DFT results

According to harmonic transition-state theory on RPBE//rev-vdW-DF2, the surface reaction CH3C(CH2)O_ads → CH3C(CH)O_ads + H_ads on single-crystal Mo(110) has a log10 of the forward rate constant in s⁻¹ (200 °C) of 9.3, a log10 of the forward rate constant in s⁻¹ (300 °C) of 10.0, a log10 of the forward rate constant in s⁻¹ (400 °C) of 10.5 and a log10 of the backward rate constant in s⁻¹ (300 °C, per site at unit coverages) of 5.5. According to harmonic transition-state theory on rev-vdW-DF2, the reaction CHCOH* → CCOH* + H* on Rh(211) (remark: this method missed its lab check on barriers) has a log10 of the forward rate constant in s⁻¹ (200 °C) of 10.7, a log10 of the forward rate constant in s⁻¹ (300 °C) of 11.2, a log10 of the forward rate constant in s⁻¹ (400 °C) of 11.6, a log10 of the backward rate constant in s⁻¹ (300 °C, per site at unit coverages) of 8.0 and a log10 of the reaction probability per collision from the gas (300 °C) of 0.0. At the harmonic transition-state theory on RPBE//rev-vdW-DF2 level, the formation of MoF4* and F* from MoF5* on the Mo/N-terminated β-Mo2N(001) slab (remark: it probably has a faster way to split) shows a log10 of the forward rate constant in s⁻¹ (200 °C) of 4.5, a log10 of the forward rate constant in s⁻¹ (300 °C) of 6.1, a log10 of the forward rate constant in s⁻¹ (400 °C) of 7.2, a log10 of the backward rate constant in s⁻¹ (300 °C, per site at unit coverages) of 3.2 and a log10 of the reaction probability per collision from the gas (300 °C) of 0.0. At the harmonic transition-state theory on optB88-vdW//rev-vdW-DF2 level, SiH3N(CH3)2* -> SiH2N(CH3)2* + H* on PtSi(011) with Si termination, in the b < a < c setting (remark: the same calculation in rev-vdW-DF2 missed its lab check on barriers; DFT didn't follow the whole path) shows a log10 of the forward rate constant in s⁻¹ (200 °C) of 7.8, a log10 of the forward rate constant in s⁻¹ (300 °C) of 8.6, a log10 of the forward rate constant in s⁻¹ (400 °C) of 9.1, a log10 of the backward rate constant in s⁻¹ (300 °C, per site at unit coverages) of 0.3 and a log10 of the reaction probability per collision from the gas (300 °C) of 0.0. According to harmonic transition-state theory on RPBE//rev-vdW-DF2, Al(CH3)2Cl2(ads) → Al(CH3)Cl2(ads) + CH3(ads) on mixed-terminated (Al/Co) CoAl(110) (remark: a bond is so stretched that an adsorbate may be little more than its pieces; a pose with a barely broken bond is lower; the barrier may be too low, as DFT didn't follow the whole path; no saddle, as the path falls straight to the products) has a log10 of the forward rate constant in s⁻¹ (200 °C) of 8.8, a log10 of the forward rate constant in s⁻¹ (300 °C) of 9.2 and a log10 of the forward rate constant in s⁻¹ (400 °C) of 9.5. According to harmonic transition-state theory on optB88-vdW//rev-vdW-DF2, conversion of the ring species cyclo[C(C)CHCHC(CC)CHCH]* to cyclo[C(C)CCHC(CC)CHCH]* with release of H* onto Ru(0001) (remark: the same calculation in rev-vdW-DF2 missed its lab check on barriers) has a log10 of the forward rate constant in s⁻¹ (200 °C) of 3.7, a log10 of the forward rate constant in s⁻¹ (300 °C) of 5.4, a log10 of the forward rate constant in s⁻¹ (400 °C) of 6.7 and a log10 of the backward rate constant in s⁻¹ (300 °C, per site at unit coverages) of 8.1. According to harmonic transition-state theory on rev-vdW-DF2, splitting of chemisorbed CH3C into adsorbed CH2C and a hydrogen adatom on Al-terminated Al3Ta(110) (remark: this method missed its lab check on barriers) has a log10 of the forward rate constant in s⁻¹ (200 °C) of 1.5, a log10 of the forward rate constant in s⁻¹ (300 °C) of 3.4, a log10 of the forward rate constant in s⁻¹ (400 °C) of 4.8 and a log10 of the backward rate constant in s⁻¹ (300 °C, per site at unit coverages) of 7.3. At the harmonic transition-state theory on optB88-vdW//rev-vdW-DF2 level, the reaction chain-C6* → CCCC* + C2* on Al-terminated γ-TiAl(110) (chain-C6: a chain of bare carbon atoms) (remark: the same calculation in rev-vdW-DF2 missed its lab check on barriers) shows a log10 of the forward rate constant in s⁻¹ (200 °C) of 3.1, a log10 of the forward rate constant in s⁻¹ (300 °C) of 4.9, a log10 of the forward rate constant in s⁻¹ (400 °C) of 6.2 and a log10 of the backward rate constant in s⁻¹ (300 °C, per site at unit coverages) of 8.3. According to harmonic transition-state theory on optB88-vdW//rev-vdW-DF2, N2H4(a) → NH2NH(a) + H(a) on the Ir(111) surface with a preadsorbed fluorine density of 13.6 atoms/nm² (slab area 1.03 × 10⁻¹⁴ cm² per cell) (remark: the same calculation in rev-vdW-DF2 missed its lab check on clean surfaces' barriers) has a log10 of the forward rate constant in s⁻¹ (200 °C) of -10.2, a log10 of the forward rate constant in s⁻¹ (300 °C) of -6.0, a log10 of the forward rate constant in s⁻¹ (400 °C) of -3.1 and a log10 of the backward rate constant in s⁻¹ (300 °C, per site at unit coverages) of 2.5. At the harmonic transition-state theory on RPBE//rev-vdW-DF2 level, bond scission in SiH2Cl2* yielding SiH2Cl* + Cl* on Si-terminated CoSi2(111) after adsorption of an additional 16.1 Si atoms nm⁻² (slab area 1.12 × 10⁻¹⁴ cm² per cell) (remark: the reactant is unbound in this method, so this means little) shows a log10 of the forward rate constant in s⁻¹ (200 °C) of 1.8, a log10 of the forward rate constant in s⁻¹ (300 °C) of 3.6 and a log10 of the forward rate constant in s⁻¹ (400 °C) of 4.9. At the harmonic transition-state theory on optB88-vdW//rev-vdW-DF2 level, the reaction cyclo[CH2CH2CH2CHCHCH]* → chd* + H* on Si-terminated C54-TiSi2(111) (chd: 1,3-cyclohexadiene) (remark: the same calculation in rev-vdW-DF2 missed its lab check on barriers) shows a log10 of the forward rate constant in s⁻¹ (200 °C) of 4.6, a log10 of the forward rate constant in s⁻¹ (300 °C) of 6.2, a log10 of the forward rate constant in s⁻¹ (400 °C) of 7.2 and a log10 of the backward rate constant in s⁻¹ (300 °C, per site at unit coverages) of 9.3. At the harmonic transition-state theory on RPBE//rev-vdW-DF2 level, the reaction cyclo[CH(SiCl)CHCHCHCH]* → cyclo[CH(Si)CHCHCHCH]* + Cl* on Si-terminated ZrSi2(021) (axes c < a < b) shows a log10 of the forward rate constant in s⁻¹ (200 °C) of 11.6, a log10 of the forward rate constant in s⁻¹ (300 °C) of 12.1, a log10 of the forward rate constant in s⁻¹ (400 °C) of 12.5 and a log10 of the backward rate constant in s⁻¹ (300 °C, per site at unit coverages) of 2.4. At the harmonic transition-state theory on RPBE//rev-vdW-DF2 level, dissociation of cyclic CH(SiCl3)CHCHCHCH* into (Cp)* + SiCl3* on Si-terminated TaSi2(10-12) shows a log10 of the forward rate constant in s⁻¹ (200 °C) of -4.1, a log10 of the forward rate constant in s⁻¹ (300 °C) of -1.0, a log10 of the forward rate constant in s⁻¹ (400 °C) of 1.2, a log10 of the backward rate constant in s⁻¹ (300 °C, per site at unit coverages) of -3.6 and a log10 of the reaction probability per collision from the gas (300 °C) of -21.3. At the harmonic transition-state theory on RPBE//rev-vdW-DF2 level, Co(CH2CHCH2)(CO)2(ads) → Co(CO)2(ads) + CH2CHCH2(ads) on mixed-terminated (Co/Si) CoSi(100) shows a log10 of the forward rate constant in s⁻¹ (200 °C) of 7.9, a log10 of the forward rate constant in s⁻¹ (300 °C) of 8.8, a log10 of the forward rate constant in s⁻¹ (400 °C) of 9.5 and a log10 of the backward rate constant in s⁻¹ (300 °C, per site at unit coverages) of 4.1. According to harmonic transition-state theory on optB88-vdW//rev-vdW-DF2, Ti(HCl)NCl(ads) → TiNCl(ads) + HCl(ads) on mixed-terminated (N/Ti) TiN(100) (remark: the same calculation in rev-vdW-DF2 missed its lab check on barriers; freeing the products takes more than this barrier; a reactant or product has no intact minimum) has a log10 of the forward rate constant in s⁻¹ (200 °C) of 10.8, a log10 of the forward rate constant in s⁻¹ (300 °C) of 11.1 and a log10 of the forward rate constant in s⁻¹ (400 °C) of 11.3. According to harmonic transition-state theory on r2SCAN+rVV10//rev-vdW-DF2, ring opening of adsorbed cyclo[C(CC)CCHCHCH] to adsorbed CCHCHCHCCC on the mixed Al/Ni-terminated NiAl(110) surface (remark: the same calculation in rev-vdW-DF2 missed its lab check on barriers) has a log10 of the forward rate constant in s⁻¹ (200 °C) of -2.0, a log10 of the forward rate constant in s⁻¹ (300 °C) of 0.7, a log10 of the forward rate constant in s⁻¹ (400 °C) of 2.6 and a log10 of the backward rate constant in s⁻¹ (300 °C) of 5.3. At the harmonic transition-state theory on optB88-vdW//rev-vdW-DF2 level, SiH3OC(CH3)(CHC(CH3)(O))* → SiH2OC(CH3)(CHC(CH3)(O))* + H* on Ni/Si-terminated NiSi(111) (remark: the same calculation in rev-vdW-DF2 missed its lab check on barriers; a lower, chelated state may have been missed; the barrier may be too low, as DFT didn't follow the whole path) shows a log10 of the forward rate constant in s⁻¹ (200 °C) of 9.7, a log10 of the forward rate constant in s⁻¹ (300 °C) of 10.1 and a log10 of the forward rate constant in s⁻¹ (400 °C) of 10.5. At the harmonic transition-state theory on r2SCAN+rVV10//rev-vdW-DF2 level, the reaction Ti(CH3)(Cp)* → Ti(Cp)* + CH3* on Si-terminated TiSi(210) (axes b < c < a) (remark: the same calculation in rev-vdW-DF2 missed its lab check on barriers) shows a log10 of the forward rate constant in s⁻¹ (200 °C) of 1.7, a log10 of the forward rate constant in s⁻¹ (300 °C) of 3.9, a log10 of the forward rate constant in s⁻¹ (400 °C) of 5.4 and a log10 of the backward rate constant in s⁻¹ (300 °C, per site at unit coverages) of 8.9. According to harmonic transition-state theory on r2SCAN+rVV10//rev-vdW-DF2, the reaction Si3H8* → SiH3SiH2* + SiH3* on Si-terminated tetragonal MoSi2(112) precovered with 12.1 O per nm² (slab area 1.24 × 10⁻¹⁴ cm² per cell) (remark: the same calculation in rev-vdW-DF2 missed its lab check on clean surfaces' barriers; the surface itself rearranges; the layer has a lower arrangement that the search missed; may include a further rebuilding of the surface; a lower path, on which other bonds change too, may exist; only an estimate, as no saddle converged) has a log10 of the forward rate constant in s⁻¹ (200 °C) of -1.8, a log10 of the forward rate constant in s⁻¹ (300 °C) of 0.6, a log10 of the forward rate constant in s⁻¹ (400 °C) of 2.4 and a log10 of the backward rate constant in s⁻¹ (300 °C, per site at unit coverages) of 1.7. According to harmonic transition-state theory on optB88-vdW//rev-vdW-DF2, the reaction WCl5* + SiH3* → WCl4* + SiH3Cl* on Si-terminated tetragonal WSi2(112) (remark: the same calculation in rev-vdW-DF2 missed its lab check on barriers; the saddle is mainly another motion than the bond's breaking; a reactant or product has no intact minimum; further bonds break past the saddle) has a log10 of the forward rate constant in s⁻¹ (200 °C, per site at unit coverages) of 5.9, a log10 of the forward rate constant in s⁻¹ (300 °C, per site at unit coverages) of 6.8 and a log10 of the forward rate constant in s⁻¹ (400 °C, per site at unit coverages) of 7.4.